DFT results

Q: What does r²SCAN+rVV10 give for a (101)-oriented surface of LaAlN2 (No. 129)?
A: The surface energy is 1.61 J m-2.

Task: estimate the r²SCAN+rVV10 result for a (110)-oriented surface of CsRbPdGe2 (No. 132) (remark: perhaps lowered by a distortion).
Answer: surface energy 0.15 J m-2

Task: estimate the DFT-r2SCAN result for a (311)-oriented surface of cubic AlV2O4.
Answer: surface energy 1.94 J m-2

Q: What does r²SCAN+rVV10 give for the (0001) surface of WMoSe2S2 (P3m1)?
A: The surface energy is 0.21 J m-2.

Task: estimate the DFT-r2SCAN result for a (12-32)-oriented surface of BaAg3ZnTa3O12 (No. 148).
Answer: surface energy 0.84 J m-2

Task: estimate the DFT-r2SCAN result for a (001)-oriented surface of CaLa2S4 (No. 122).
Answer: surface energy 0.79 J m-2

Task: estimate the DFT-r2SCAN result for the (010) surface of HfGe2 (Cmcm).
Answer: surface energy 1.31 J m-2

Task: estimate the DFT-r2SCAN result for a (111)-oriented surface of Cu3AuH (No. 221).
Answer: surface energy 0.65 J m-2

Q: What does DFT-r2SCAN give for the (010) surface of KLa2CuMo4O16 (P1) (remark: may be polar)?
A: The surface energy is 0.58 J m-2.

Q: What does DFT-r2SCAN give for the (111) surface of YHf2Re6 (Cmcm)?
A: The surface energy is 2.84 J m-2.

Task: estimate the DFT-r2SCAN result for a (010)-oriented surface of TiMnAl (No. 74).
Answer: surface energy 1.81 J m-2

Task: estimate the DFT-r2SCAN result for a (10-14)-oriented surface of KV4S8 (No. 160).
Answer: surface energy 0.18 J m-2

Task: estimate the DFT-r2SCAN result for a (130)-oriented surface of Cu7ZnTa7TcN16 (No. 12).
Answer: surface energy 1.15 J m-2

Q: What does DFT-r2SCAN give for the (110) surface of RaBaGaTaO6 (F-43m)?
A: The surface energy is 1.11 J m-2.

Task: estimate the DFT-r2SCAN result for a (0001)-oriented surface of LiZnCl3 (No. 148).
Answer: surface energy 0.03 J m-2

Q: What does DFT-r2SCAN give for the (112) surface of Cs4NaSnWO3F9 (P21/m)?
A: The surface energy is 0.22 J m-2.

Q: What does DFT-r2SCAN give for a (11-1)-oriented surface of GaSbO4 (No. 14)?
A: The surface energy is 1.20 J m-2.

Task: estimate the DFT-r2SCAN result for a (100)-oriented surface of Co16OsPt15 (No. 123).
Answer: surface energy 2.09 J m-2

Q: What does DFT-r2SCAN give for a (010)-oriented surface of CaAl2ThO6 (No. 26)?
A: The surface energy is 1.55 J m-2.

Q: What does r²SCAN+rVV10 give for a (100)-oriented surface of OsInGa (No. 43)?
A: The surface energy is 1.64 J m-2.

Task: estimate the r²SCAN+rVV10 result for a (021)-oriented surface of PdPtF8 (No. 5) (remark: may be polar).
Answer: surface energy 0.51 J m-2

Q: What does DFT-r2SCAN give for the (001) surface of KBaScWO6 (P42/mmc)?
A: The surface energy is 1.11 J m-2.

Q: What does DFT-r2SCAN give for the (001) surface of NaBeAsO4 (I-4)?
A: The surface energy is 0.97 J m-2.

Q: What does r²SCAN+rVV10 give for a (021)-oriented surface of ThSi (No. 63)?
A: The surface energy is 1.30 J m-2.

Task: estimate the DFT-r2SCAN result for a (013)-oriented surface of Na3AlO2(O2) (No. 74).
Answer: surface energy 0.48 J m-2

Q: What does DFT-r2SCAN give for the (20-1) surface of K2MoO4 (C2/m)?
A: The surface energy is 0.25 J m-2.

Q: What does DFT-r2SCAN give for a (211)-oriented surface of SrCu9Si4 (No. 140)?
A: The surface energy is 1.52 J m-2.

Q: What does r²SCAN+U+rVV10 give for the (310) surface of Cu3O4 (Cmmm)?
A: The surface energy is 0.80 J m-2.

Task: estimate the DFT-PBEsol result for the (310) surface of Ta35WN18 (Cm).
Answer: surface energy 3.18 J m-2

Task: estimate the DFT-r2SCAN result for a (101)-oriented surface of NiRhBi4 (No. 10) (nonmagnetic calculation).
Answer: surface energy 0.78 J m-2

Q: What does DFT-r2SCAN give for a (101)-oriented surface of Ni5B3 (No. 140) (nonmagnetic calculation)?
A: The surface energy is 2.33 J m-2.

Q: What does DFT-r2SCAN give for a (11-1)-oriented surface of Sr16Bi7PdSc7HfO48 (No. 2) (remark: may be polar)?
A: The surface energy is 1.29 J m-2.